Computed values

* reaction Ru(C6H6)(chd)* → Ru(chd)* + C6H6* on Al-terminated RuAl(100) precovered with 1.9 CH3CH(CH2)CH3 per nm², 1.61 nm² cell, chd: 1,3-cyclohexadiene: RPBE//rev-vdW-DF2 (remark: only an estimate, as no saddle converged; the reactant is unbound in this method, so this means little) E_a from the adsorbed reactant 1.63 eV
* RhCl(PF3)2* → Rh(PF3)2* + Cl* on Rh(111) precovered with 7.6 CO/nm², A = 1.57 nm²: rev-vdW-DF2 (remark: this method missed its lab check on clean surfaces' barriers) E_a from the adsorbed reactant 0.21 eV, transition-state energy referenced to the vapour-phase reactant -2.35 eV, transition-state energy relative to that on the clean surface, both referenced to the gas phase 0.90 eV
* elementary step SiCl2CH2CHCH2* → SiClCH2CHCH2* + Cl* at the Co/Si-terminated (110) surface of CoSi2: rev-vdW-DF2 (remark: this method missed its lab check) E_a from the adsorbed reactant 0.14 eV
* the reaction Ni(cyclo[CCHCHCHCH])(Cp)* → Ni(Cp)* + cyclo[CCHCHCHCH]* on Ni/Si-terminated NiSi(010) (axes b < a < c): optB88-vdW//rev-vdW-DF2 (remark: the same calculation in rev-vdW-DF2 missed its lab check; an adsorbate's ring lies on the surface, and has nearly left its metal; the surface itself rearranges; the barrier may be far too high, as the path may not begin at the reactant's lowest pose) E_a from the adsorbed reactant 0.47 eV
* *CH3O → *CH3 + *O over Ir(100): rev-vdW-DF2 (remark: this method missed its lab check) E_a from the adsorbed reactant 1.67 eV
* reaction N2H4* → 2 NH2* on Ru(0001) precovered with 1.9 (MeCp) per nm², A = 1.59 nm²: rev-vdW-DF2 (remark: this method missed its lab check on clean surfaces' barriers) E_a from the adsorbed reactant 0.30 eV, E_a,rev (from separately adsorbed products) 2.19 eV